formula; symmetry; theory; energy relative to the Pmm2 order [meV/atom]
In₂GaBP₄; #38; DFT-r2SCAN; -21.93